Relaxed structures from a DFT study of interstitial C at the threading mixed (a+c) dislocation in AlN (P63mc)

They can include metastable forms and reference structures, such as a clean host or a free molecule. Learned potentials proposed many of the starting structures, and made any amorphous part.

The defect in the dipole's cell (Al336CN336), relaxed in r2SCAN:
673
Lattice="18.421 -18.8895 1.8583 18.7425 18.8895 -2.6399 0 0 9.9566" pbc="T T T"
N 13.58 11.778 -1.553
N 18.241 9.004 -1.455
N 21.329 8.981 -1.515
N 22.911 11.656 -1.53
Al 27.49 7.238 -1.43
Al 10.387 9.931 -1.394
N 16.744 11.728 -1.391
N 19.858 11.692 -1.385
Al 25.947 9.857 -1.274
N 18.504 14.41 -1.174
N 21.581 14.375 -1.245
N 15.347 14.478 -1.194
Al 26.067 4.58 -1.086
Al 24.44 7.21 -1.096
Al 13.52 9.927 -1.055
Al 15.121 7.195 -0.958
Al 22.889 9.872 -0.991
Al 24.476 12.523 -1.007
Al 23.03 4.525 -0.873
Al 18.27 7.207 -0.863
Al 21.374 7.201 -0.91
Al 16.681 9.906 -0.88
Al 19.806 9.889 -0.86
N 17.306 17.142 -0.899
N 20.396 17.096 -0.933
Al 16.832 4.512 -0.788
Al 19.954 4.517 -0.779
Al 15.187 12.633 -0.801
Al 21.429 12.569 -0.79
Al 31.387 1.206 -0.694
Al 18.334 12.591 -0.727
Al 34.484 0.969 -0.619
Al 18.664 1.821 -0.594
Al 21.748 1.824 -0.643
Al 16.991 15.322 -0.506
Al 20.098 15.282 -0.526
N 31.879 4.679 -0.323
Al 18.905 18.003 -0.228
Al 9.437 0.458 -0.06
Al 33.407 3.69 -0.104
Al 28.57 -3.442 0.029
N 7.099 4.426 0.003
Al 6.553 0.783 0.073
Al 3.497 0.869 0.087
N 30.444 -4.271 0.186
Al 13.175 -3.681 0.23
N 28.976 4.656 0.288
N 8.843 7.12 0.329
Al 5.432 3.543 0.405
N 27.44 7.258 0.449
N 10.379 4.282 0.505
N 10.423 9.954 0.524
N 8.726 -4.666 0.639
Al 8.621 3.442 0.621
N 25.904 9.887 0.61
Al 11.771 -6.374 0.704
Al 30.398 -6.11 0.723
Al 30.548 3.901 0.701
Al 7.199 6.22 0.717
N 11.97 7.13 0.698
N 7.183 -7.275 0.794
N 26.046 4.572 0.793
N 24.415 7.218 0.791
Al 29.019 6.41 0.863
N 13.547 9.93 0.856
N 22.861 9.891 0.9
N 24.425 12.564 0.88
Al 10.262 -9.022 0.967
Al 10.279 -3.873 1.003
N 32.617 -1.639 0.993
N 27.921 1.972 1.041
N 13.673 4.418 0.984
N 23.028 4.521 1.018
N 15.136 7.185 0.952
N 18.275 7.203 1.039
N 21.366 7.204 0.984
Al 27.478 9.011 1.03
N 16.687 9.911 1.025
N 19.794 9.901 1.038
N 24.82 1.861 1.149
N 16.849 4.493 1.118
N 19.964 4.507 1.12
Al 10.365 6.137 1.074
N 15.205 12.647 1.102
N 21.393 12.597 1.105
Al 8.754 -6.414 1.205
N 5.835 -4.575 1.183
N 29.517 -0.531 1.223
N 31.414 1.356 1.203
N 18.317 12.612 1.174
Al 32.205 -3.467 1.263
N 26.537 -0.738 1.33
N 34.487 1.01 1.287
N 12.491 1.62 1.337
N 15.591 1.768 1.313
N 18.68 1.805 1.306
N 21.758 1.812 1.255
Al 27.619 3.758 1.337
Al 25.985 6.353 1.283
Al 11.947 8.984 1.262
N 23.537 -0.88 1.435
Al 24.419 8.987 1.368
N 16.97 15.35 1.39
N 20.051 15.319 1.371
N 7.796 -1.966 1.51
N 20.481 -0.899 1.49
Al 13.558 6.262 1.453
Al 22.93 6.313 1.53
Al 15.102 9.007 1.52
Al 13.565 11.763 1.473
N 25.289 -3.579 1.648
N 4.732 -1.834 1.629
N 11.313 -1.325 1.636
N 14.338 -0.99 1.631
N 17.413 -0.914 1.551
Al 12.151 3.448 1.555
Al 24.598 3.657 1.593
Al 16.722 6.308 1.621
Al 19.845 6.309 1.639
Al 18.244 9.001 1.621
Al 21.348 8.987 1.568
Al 22.93 11.651 1.56
N 22.323 -14.386 1.724
N 19.204 -14.345 1.735
Al 7.394 -3.748 1.741
N 19.207 -3.611 1.724
N 22.266 -3.612 1.672
Al 34.249 -0.822 1.667
Al 31.27 -0.546 1.732
Al 15.313 3.585 1.727
Al 21.538 3.617 1.725
Al 16.738 11.704 1.683
Al 19.859 11.679 1.695
N 18.862 18.044 1.671
N 20.924 -6.319 1.849
N 16.157 -3.632 1.85
N 28.159 -3.282 1.764
N 9.409 0.491 1.802
Al 26.416 1.054 1.776
Al 29.558 1.372 1.831
Al 18.443 3.614 1.77
N 33.385 3.768 1.768
Al 15.363 14.433 1.832
Al 21.571 14.355 1.838
N 16.149 -14.281 1.882
N 20.93 -11.69 1.872
N 24.081 -11.731 1.938
N 19.426 -8.997 1.946
N 22.545 -9.024 1.921
N 17.835 -6.31 1.944
N 24.044 -6.323 1.875
Al 20.257 0.912 1.941
Al 23.339 0.934 1.872
Al 18.494 14.385 1.894
Al 18.838 -17.984 1.976
N 17.834 -11.651 1.967
N 27.197 -6.263 2.044
Al 4.412 -3.644 2.007
Al 28.124 -1.502 1.984
N 6.56 0.822 1.962
Al 14.115 0.838 2.012
N 3.513 0.896 1.985
Al 17.179 0.901 1.98
Al 33.022 1.985 2.025
N 16.343 -8.982 2.119
N 25.694 -9.023 2.054
N 13.147 -3.755 2.096
Al 22.051 -1.793 2.121
Al 25.124 -1.743 2.062
Al 20.375 17.071 2.142
Al 20.73 -15.299 2.228
N 14.773 -11.61 2.234
N 14.776 -6.342 2.174
Al 18.986 -1.8 2.18
Al 11.168 0.528 2.186
Al 17.294 17.111 2.173
Al 17.659 -15.267 2.302
Al 20.766 -4.508 2.34
Al 23.829 -4.495 2.33
Al 26.873 -4.414 2.336
Al 15.929 -1.823 2.272
Al 9.484 -1.482 2.342
Al 6.347 -1.014 2.297
N 5.455 3.577 2.312
Al 22.474 -12.615 2.431
N 13.271 -8.974 2.437
Al 17.718 -4.508 2.434
Al 12.89 -1.967 2.395
Al 3.248 -0.925 2.365
Al 19.372 -12.586 2.451
Al 20.98 -9.905 2.503
Al 19.395 -7.204 2.506
Al 22.492 -7.216 2.467
N 8.636 3.446 2.511
N 30.418 3.727 2.465
Al 16.318 -12.545 2.634
N 11.732 -11.597 2.649
Al 17.899 -9.885 2.609
Al 24.105 -9.925 2.553
Al 25.638 -7.19 2.573
N 11.719 -6.342 2.582
Al 14.71 -4.553 2.644
N 7.229 6.237 2.627
Al 16.341 -7.206 2.68
N 30.488 -6.114 2.656
Al 8.19 1.601 2.665
Al 5.11 1.746 2.676
Al 2.025 1.798 2.682
N 28.961 6.371 2.742
Al 27.253 -9.922 2.776
N 10.212 -8.994 2.848
N 10.149 -3.656 2.773
Al 31.964 4.606 2.79
Al 14.843 -9.858 2.868
Al 28.833 -7.062 2.926
N 27.431 8.985 2.912
Al 13.302 -12.483 3.022
Al 13.298 -7.211 3.002
N 10.42 6.138 2.996
N 8.697 -6.358 3.083
Al 11.705 -4.555 3.102
Al 7.1 4.385 3.065
N 32.245 -3.479 3.203
N 27.523 3.685 3.203
N 25.932 6.321 3.168
N 11.983 8.976 3.18
Al 11.794 -9.855 3.253
N 24.382 8.971 3.256
Al 10.27 -7.249 3.447
N 12.137 3.457 3.449
Al 29.089 4.624 3.408
N 13.585 6.249 3.364
N 22.891 6.29 3.423
Al 8.81 7.105 3.387
N 15.125 9.003 3.429
N 22.914 11.656 3.448
N 13.617 11.761 3.399
N 24.537 3.618 3.484
N 16.72 6.295 3.525
N 19.823 6.293 3.538
Al 27.49 7.239 3.548
N 18.244 9.001 3.523
N 21.33 8.981 3.463
Al 30.553 -4.296 3.572
N 7.293 -3.661 3.606
N 34.224 -0.789 3.559
N 31.288 -0.565 3.606
N 15.293 3.565 3.634
N 21.493 3.588 3.624
Al 10.418 4.307 3.588
Al 10.386 9.938 3.569
N 16.757 11.72 3.591
N 19.864 11.689 3.593
N 26.372 1.017 3.681
N 29.529 1.325 3.725
N 18.41 3.59 3.673
Al 25.947 9.858 3.705
N 21.59 14.374 3.731
N 15.436 14.473 3.747
Al 8.846 -4.623 3.757
N 20.213 0.879 3.842
N 23.29 0.899 3.775
Al 11.95 7.134 3.757
N 18.532 14.406 3.796
N 18.851 -17.957 3.877
Al 7.232 -7.256 3.893
N 4.344 -3.596 3.897
N 28.104 -1.473 3.858
N 14.088 0.803 3.907
N 17.142 0.867 3.879
N 33.017 2.032 3.908
Al 26.064 4.586 3.891
Al 24.439 7.212 3.883
Al 13.539 9.907 3.912
N 22.012 -1.826 4.024
N 25.087 -1.773 3.974
Al 32.624 -1.689 4.045
Al 13.65 4.457 4.046
Al 15.125 7.19 4.019
Al 22.89 9.873 3.987
Al 24.478 12.524 3.971
N 20.404 17.096 4.044
N 20.748 -15.273 4.131
N 18.944 -1.834 4.079
N 11.148 0.559 4.06
Al 27.878 2.033 4.128
Al 23.025 4.53 4.107
Al 18.271 7.205 4.115
Al 21.374 7.202 4.069
Al 16.687 9.901 4.099
Al 19.809 9.888 4.117
N 17.323 17.142 4.08
N 17.665 -15.239 4.198
N 20.739 -4.533 4.24
N 23.829 -4.515 4.239
N 26.893 -4.446 4.236
Al 28.405 -3.306 4.201
N 15.886 -1.863 4.168
N 9.427 -1.376 4.243
N 6.289 -0.959 4.199
Al 24.803 1.883 4.238
Al 16.832 4.511 4.19
Al 19.952 4.518 4.2
Al 15.214 12.638 4.171
Al 18.345 12.59 4.248
Al 21.433 12.568 4.187
N 19.372 -12.567 4.348
N 22.488 -12.592 4.334
Al 5.851 -4.597 4.281
N 17.674 -4.538 4.327
N 12.87 -2.022 4.273
N 3.194 -0.878 4.265
Al 29.541 -0.496 4.343
Al 31.389 1.223 4.281
Al 21.74 1.828 4.335
N 20.976 -9.898 4.403
N 19.369 -7.214 4.402
N 22.485 -7.222 4.37
Al 34.478 0.965 4.354
Al 12.494 1.684 4.408
Al 15.576 1.796 4.389
Al 18.661 1.822 4.384
N 16.302 -12.522 4.52
N 17.877 -9.878 4.501
N 24.119 -9.918 4.462
N 25.657 -7.201 4.486
N 14.646 -4.59 4.528
Al 23.527 -0.861 4.512
Al 26.543 -0.718 4.454
Al 17.042 15.318 4.47
Al 20.113 15.281 4.451
Al 17.359 -17.05 4.593
N 16.297 -7.22 4.568
Al 7.744 -2.041 4.609
Al 17.399 -0.891 4.63
Al 20.466 -0.882 4.571
N 8.139 1.666 4.556
N 1.981 1.841 4.582
N 5.068 1.794 4.575
N 27.286 -9.934 4.693
Al 25.35 -3.538 4.747
Al 4.703 -1.866 4.707
Al 11.284 -1.207 4.732
Al 14.325 -0.949 4.708
N 31.876 4.675 4.657
Al 19.241 -14.378 4.817
Al 22.343 -14.415 4.798
N 14.804 -9.865 4.754
Al 19.2 -3.594 4.806
Al 22.265 -3.589 4.756
Al 18.917 18.005 4.751
N 13.257 -12.501 4.9
N 13.24 -7.239 4.885
N 28.879 -7.079 4.858
Al 20.919 -6.305 4.925
Al 24.033 -6.297 4.938
Al 16.158 -3.607 4.936
Al 9.436 0.458 4.918
Al 33.408 3.69 4.875
Al 16.208 -14.321 4.973
Al 20.945 -11.7 4.951
Al 24.076 -11.74 5.007
Al 19.438 -8.993 5.028
Al 22.541 -9.015 4.997
Al 17.841 -6.297 5.028
N 11.619 -4.636 4.969
N 7.097 4.424 4.981
Al 17.869 -11.665 5.053
N 11.746 -9.878 5.134
Al 25.676 -9.012 5.124
Al 27.179 -6.188 5.096
Al 6.551 0.783 5.051
Al 3.494 0.868 5.065
Al 16.371 -8.981 5.208
Al 13.174 -3.681 5.209
Al 14.828 -11.633 5.329
N 10.211 -7.28 5.325
Al 14.798 -6.323 5.269
N 28.977 4.648 5.271
N 8.84 7.114 5.305
Al 5.431 3.542 5.383
N 27.44 7.255 5.428
Al 13.315 -8.988 5.532
N 10.378 4.28 5.482
N 10.418 9.927 5.488
N 8.727 -4.666 5.617
Al 8.62 3.441 5.599
N 25.905 9.885 5.589
Al 11.792 -11.626 5.748
Al 11.771 -6.374 5.682
Al 30.547 3.888 5.683
Al 7.198 6.217 5.695
N 11.97 7.122 5.675
N 7.184 -7.274 5.772
Al 30.473 -6.267 5.789
N 30.764 -4.3 5.764
N 26.049 4.562 5.773
Al 29.018 6.404 5.841
N 24.417 7.214 5.769
N 13.562 9.9 5.828
Al 10.263 -9.021 5.945
N 15.14 7.175 5.931
N 22.862 9.889 5.878
N 24.426 12.564 5.858
Al 10.279 -3.872 5.981
N 32.66 -1.62 5.954
N 27.929 1.951 6.017
N 13.674 4.415 5.962
N 23.034 4.514 5.999
N 18.277 7.2 6.018
N 21.369 7.201 5.963
Al 27.479 9.008 6.008
N 16.689 9.905 6.005
N 19.796 9.899 6.016
N 24.841 1.838 6.138
N 16.851 4.49 6.097
N 19.967 4.505 6.099
Al 10.364 6.132 6.052
N 15.203 12.647 6.082
N 21.395 12.596 6.083
Al 8.754 -6.414 6.183
N 5.838 -4.575 6.16
N 29.555 -0.554 6.22
N 31.421 1.353 6.183
N 21.765 1.808 6.235
Al 11.949 8.97 6.239
N 18.321 12.611 6.151
N 28.55 -3.437 6.293
Al 32.448 -3.435 6.329
N 34.495 1.018 6.263
N 12.492 1.619 6.316
N 15.593 1.766 6.292
N 18.683 1.803 6.285
Al 27.62 3.742 6.317
Al 25.986 6.347 6.261
Al 24.42 8.985 6.347
N 23.56 -0.888 6.412
N 26.604 -0.81 6.35
Al 13.559 6.257 6.432
N 17.007 15.346 6.378
N 20.063 15.319 6.35
N 17.32 -17.008 6.492
N 7.798 -1.966 6.488
N 17.417 -0.915 6.53
N 20.492 -0.901 6.47
Al 12.152 3.446 6.534
Al 22.933 6.308 6.509
Al 15.108 8.992 6.504
Al 21.35 8.985 6.547
Al 22.931 11.65 6.538
Al 13.593 11.7 6.498
N 4.735 -1.834 6.607
N 11.314 -1.326 6.614
N 14.339 -0.991 6.61
Al 34.277 -0.808 6.645
Al 24.606 3.643 6.575
Al 16.725 6.303 6.6
Al 19.847 6.307 6.618
Al 18.247 8.998 6.6
N 18.873 18.046 6.649
N 22.322 -14.385 6.702
N 19.203 -14.345 6.713
C 29.786 -3.822 6.659
Al 7.397 -3.748 6.719
N 19.221 -3.611 6.704
N 22.309 -3.609 6.657
N 25.436 -3.575 6.665
Al 31.31 -0.547 6.709
Al 15.315 3.583 6.705
Al 18.445 3.612 6.749
Al 21.542 3.614 6.705
N 33.385 3.769 6.748
Al 16.743 11.7 6.659
Al 19.861 11.676 6.674
N 20.932 -6.317 6.825
N 24.061 -6.316 6.844
N 16.162 -3.632 6.828
N 9.409 0.491 6.78
Al 26.447 1.02 6.769
Al 29.566 1.353 6.812
Al 21.579 14.353 6.818
N 16.149 -14.281 6.86
N 17.835 -11.651 6.945
N 20.931 -11.688 6.851
N 24.082 -11.728 6.917
N 19.428 -8.995 6.925
N 22.549 -9.018 6.901
N 17.838 -6.309 6.922
Al 28.223 -1.595 6.936
N 6.56 0.823 6.94
Al 20.262 0.91 6.921
Al 23.347 0.927 6.853
Al 15.426 14.426 6.86
Al 18.517 14.38 6.881
Al 18.835 -17.985 6.953
N 25.702 -9.015 7.034
N 27.235 -6.238 7.018
Al 4.417 -3.643 6.985
Al 14.116 0.837 6.99
N 3.514 0.897 6.963
Al 17.181 0.9 6.959
Al 33.026 1.986 7.007
N 16.344 -8.982 7.097
N 13.149 -3.755 7.075
Al 22.067 -1.792 7.105
Al 25.143 -1.745 7.063
Al 20.382 17.071 7.122
Al 20.73 -15.299 7.206
N 14.773 -11.611 7.213
N 14.778 -6.342 7.152
Al 18.993 -1.8 7.159
Al 11.168 0.528 7.164
Al 17.311 17.113 7.155
Al 17.658 -15.268 7.28
Al 20.79 -4.506 7.318
Al 23.896 -4.492 7.303
Al 15.931 -1.823 7.25
Al 9.485 -1.482 7.32
Al 6.349 -1.014 7.275
Al 3.252 -0.924 7.343
N 5.455 3.577 7.29
Al 19.373 -12.585 7.429
Al 22.475 -12.613 7.409
N 13.271 -8.975 7.416
Al 22.503 -7.207 7.443
Al 17.726 -4.507 7.412
Al 27.036 -4.405 7.369
Al 12.891 -1.967 7.373
Al 20.983 -9.902 7.481
Al 24.108 -9.919 7.531
Al 19.4 -7.201 7.483
Al 25.653 -7.176 7.539
N 8.636 3.446 7.489
N 30.418 3.716 7.45
Al 16.318 -12.545 7.612
N 11.731 -11.599 7.628
Al 17.9 -9.884 7.587
N 11.72 -6.343 7.561
Al 14.713 -4.553 7.622
Al 8.191 1.601 7.644
N 7.229 6.236 7.605
Al 16.343 -7.206 7.658
N 30.493 -6.274 7.675
Al 5.111 1.747 7.654
Al 2.027 1.799 7.66
N 28.961 6.367 7.72
Al 14.843 -9.859 7.846
Al 27.25 -9.935 7.754
N 10.212 -8.996 7.826
N 10.15 -3.656 7.752
Al 31.963 4.606 7.769
Al 28.824 -7.134 7.937
N 27.431 8.984 7.89
Al 13.3 -12.486 8
Al 13.299 -7.212 7.98
Al 7.1 4.385 8.044
N 10.42 6.136 7.975
N 8.698 -6.359 8.062
Al 11.707 -4.556 8.08
N 25.934 6.316 8.147
Al 11.794 -9.857 8.231
N 32.408 -3.434 8.189
N 27.524 3.669 8.184
N 11.98 8.972 8.157
N 24.382 8.969 8.234
Al 30.8 -4.417 8.327
N 13.585 6.249 8.342
Al 10.27 -7.25 8.425
N 12.137 3.456 8.428
Al 29.086 4.621 8.385
N 22.893 6.286 8.402
Al 8.81 7.104 8.367
N 15.114 9.012 8.414
N 34.247 -0.779 8.541
N 24.545 3.602 8.464
N 16.718 6.297 8.505
N 19.823 6.293 8.517
N 7.295 -3.661 8.584
N 31.312 -0.584 8.583
N 15.293 3.565 8.612
N 21.496 3.584 8.602
Al 10.419 4.307 8.567
Al 8.847 -4.624 8.735
N 26.408 0.963 8.661
N 29.519 1.277 8.695
N 18.412 3.589 8.652
Al 11.951 7.134 8.736
N 28.23 -1.741 8.838
N 20.218 0.877 8.82
N 23.302 0.888 8.752
N 18.854 -17.955 8.855
Al 7.233 -7.258 8.871
N 4.348 -3.596 8.875
N 14.089 0.803 8.885
N 17.145 0.867 8.857
N 33.014 2.027 8.889
N 22.028 -1.829 9.003
N 25.115 -1.795 8.954
Al 32.665 -1.683 9.043
N 11.149 0.559 9.038
Al 13.651 4.457 9.024
N 20.748 -15.272 9.109
N 15.888 -1.863 9.146
N 18.95 -1.835 9.057
Al 27.887 2.017 9.113
N 17.666 -15.236 9.176
N 20.754 -4.532 9.215
N 23.875 -4.523 9.198
N 9.428 -1.376 9.222
N 6.291 -0.959 9.177
N 3.198 -0.877 9.244
Al 24.823 1.86 9.212
N 19.373 -12.566 9.326
N 22.488 -12.592 9.312
N 22.489 -7.219 9.348
Al 5.853 -4.598 9.259
N 17.679 -4.538 9.304
N 27.093 -4.449 9.266
N 12.871 -2.023 9.252
Al 29.557 -0.547 9.305
N 20.976 -9.896 9.381
N 24.119 -9.918 9.439
N 19.372 -7.213 9.379
Al 26.617 -0.799 9.414
Al 12.495 1.684 9.386
Al 15.578 1.796 9.367
N 16.302 -12.522 9.499
N 17.878 -9.878 9.479
N 16.298 -7.22 9.546
N 25.656 -7.198 9.454
N 14.648 -4.59 9.505
Al 20.475 -0.885 9.549
Al 23.549 -0.869 9.498
N 8.14 1.666 9.535
Al 17.364 -17.046 9.572
Al 7.745 -2.041 9.588
Al 17.403 -0.892 9.608
N 1.983 1.841 9.56
N 5.07 1.794 9.554
N 14.803 -9.865 9.732
N 27.284 -9.94 9.672
Al 22.29 -3.596 9.727
Al 25.406 -3.554 9.723
Al 4.706 -1.866 9.685
Al 11.285 -1.207 9.711
Al 14.327 -0.949 9.686
Al 19.242 -14.377 9.795
Al 22.344 -14.414 9.776
N 28.844 -7.124 9.843
Al 19.208 -3.595 9.782
N 13.256 -12.502 9.877
Al 20.945 -11.7 9.928
N 13.24 -7.239 9.864
Al 20.921 -6.304 9.903
Al 24.037 -6.298 9.922
N 11.62 -4.636 9.947
Al 16.161 -3.607 9.914
Al 16.208 -14.32 9.952
Al 17.869 -11.665 10.031
Al 24.076 -11.74 9.985
Al 19.438 -8.992 10.006
Al 22.541 -9.014 9.974
Al 17.842 -6.297 10.006
N 11.746 -9.879 10.112
Al 25.676 -9.014 10.1
Al 27.188 -6.243 10.101
Al 16.371 -8.981 10.186
Al 14.798 -6.323 10.247
Al 14.827 -11.633 10.307
N 10.211 -7.28 10.304
Al 13.315 -8.988 10.51
Al 11.791 -11.627 10.726
N 17.323 -17.005 11.471
